Task: estimate the N12 result for FeInRh2 (space group P4/mmm).
Answer: lowest optical-branch frequency at the BZ center (negative for an imaginary mode) 136.6 1/cm